First-principles data

Formula  Symmetry  Functional  Remark  Highest optical phonon frequency at Γ [cm⁻¹]
monoclinic CdCaI$_{4}$  P2/m  PET-OMat-S+D3(BJ) (machine-learned potential)  without LO-TO splitting  202